First-principles data

- gaseous Zr(NHtBu)(OMe)3, name: (tert-butylamido)trimethoxozirconium: ωB97X-D3(BJ) zirconium–nitrogen distance 2.050 Å, shortest center-to-ligand Zr-O distance 1.928 Å, center-to-ligand d_max(Zr–O) 1.939 Å, smallest angle subtended at zirconium by its nitrogen and oxygen neighbours 104 degrees, largest N–Zr–O bond angle 111 degrees, smallest O–Zr–O bond angle 109 degrees
- gas-phase reaction Zr(NH2)3Cl + NH3 → Zr(NH2)4 + HCl: ωB97X-D3(BJ) newly formed Zr–N bond distance in product 1 2.05 Å, MBO of the newly formed Zr–N bond in product 1 0.96, Hirshfeld partial charge on the Zr atom of the first product 0.77 e, H-Cl bond length in the second product (bond formed by the reaction) 1.28 Å, H–Cl Mayer bond order in the second product (new bond) 0.99